compound & space group & case & method & remark & result \\
\hline
FeIn2SnO6 & R-3 & no spin & PBEsol+U & doubtful: it includes the strain energy of another functional's geometry & total energy with respect to the ferromagnetically initialised solution 1425 meV per Fe atom \\
WIr8 & I4/mmm, tetragonal & - & r2SCAN & - & C33 609.8 GPa; C44 276.1 GPa; polycrystalline Poisson's ratio ν (Hill average) 0.242; polycrystalline P-wave velocity 5.535 km s⁻¹; polycrystalline shear wave velocity 3.229 km s⁻¹; θD from the mean sound velocity 438.9 K \\
Zr3CrIn2C2 & P3m1, trigonal & - & PBEsol & - & average volume per atom 16.6 Å^3/atom \\
Ba2VO3 & C2/m, monoclinic & on the lattice of Sr2VO3 & rMS-RPBEl & - & maximum atom-resolved spin moment 2.294 μB \\
Pb4SnS3Se2 & I4/mmm, tetragonal & - & LDA & doubtful: the gap is so narrow that the bands may be crossed or inverted & calculated bandgap energy 0.06 eV \\
C10H24Cu2N4O8 & P-1, triclinic & at 8 GPa & TPSS & not the ground state & calculated bandgap energy 0.00 eV \\
VCu8 & I4/mmm, tetragonal & - & PBEsol & - & total magnetic moment per atom 0.27 μB/atom \\
CdPb4S4Se & R3m, rhombohedral & - & PET-OMAD-S (machine-learned potential) & - & formation energy from the elements -0.54 eV/atom \\
Cs4Au2AsSb & Amm2, orthorhombic & - & r2SCAN & - & a-axis lattice constant 7.046 Å; cell length b 11.46 Å; unit-cell parameter c 7.893 Å; volumetric mass density 5.848 g/cm3; average nearest-neighbor distance 3.119 Å \\
In5GaAs2Sb4 & Cm, monoclinic & -0.5% biaxial strain in the (010) plane & PBEsol & - & average volume per atom 31.2 Å^3/atom \\
InGa6As7 & R3m, rhombohedral & -1.6% biaxial strain in the (0001) plane & PBEsol & - & strain energy 6.050 meV/atom; mean in-plane stress σ∥ (positive = tensile) -2.529 GPa \\
SnGe5Se12 & C2, monoclinic & -1% uniaxial strain along [100] & r2SCAN & - & a-axis lattice constant 12.32 Å; cell length b 7.482 Å; unit-cell parameter c 13.60 Å; volumetric mass density 4.239 g/cm3; average nearest-neighbor distance 2.377 Å; d_min(Sn–first shell) 2.553 Å \\